DFT results

We ran DFT-PBEsol on AlCoCuNb in No. 99 (remark: without LO-TO splitting) and found that its top optical phonon is 330 cm⁻¹.